Computed values

intermetallic La2ScPd9 in P4/mmm by DFT-r2SCAN -> cell volume per atom 17.6 Å³/atom
calcium copper oxide Ca4Cu5O10 in Cmme by DFT-r2SCAN -> effective mass of holes in the b direction 2.0 m₀, hole effective mass along a 2.3 m₀
Sc3Zr8 in C2/m by DFT-r2SCAN -> Sc 3d orbital occupancy per atom 1.7, occupied Sc 3d band centre relative to EF -1.22 eV, Zr 4d orbital occupancy per atom 3.2, occupied Zr 4d band centre relative to EF -1.28 eV
intermetallic CoRhPt6 in P4/mmm by DFT-r2SCAN -> minimum Co–Pt interatomic distance 2.73 angstrom, nearest-neighbour Pt–Pt distance 2.73 angstrom, minimum Rh–Pt interatomic distance 2.75 angstrom